* trigonal Nb2N (P-31m, No. 162), tantalum impurity atoms dissolved, Δμ_i ≤ 0 and vacancy E_f ≥ 0 as the only bounds on the rich limits, no limits from other compounds: optB86b-vdW on r2SCAN geometries (remark: the same calculation in r2SCAN missed its lab check) equilibrium activation energy of diffusion by Nb vacancies, from its most stable site (Nb-rich) 6.45 eV, equilibrium activation energy of diffusion by Nb vacancies, from its most stable site (N-rich) 4.87 eV